Simulation summary

Task: estimate the r2SCAN and r2SCAN+rVV10 result for KInBr4 [Pnna].
Answer: electronic permittivity 3.04, ionic permittivity 2.46, refractive index 1.74, birefringence 0.015, reflectance below the gap 0.074 and electronic polarisability 20.0 Å³ per formula unit